Computed values

LAK on r2SCAN geometries run on a-InGaZnO (In:Ga:Zn = 2:3:1), O atom (bonded to 1 In and 2 Ga; 2.69 Å from the defect) at an O vacancy holding two H (charge 0; as two H on metals; the missing O was bonded to 1 In, 2 Ga and 1 Zn; nearest metals Ga at 2.0 Å, Ga at 2.2 Å, In at 2.3 Å, Zn at 2.8 Å and Ga at 3.4 Å) (remark: such values missed their lab check; a learned potential made the glass) finished: C_Q (e²qQ/h) of ¹⁷O = 4.73 MHz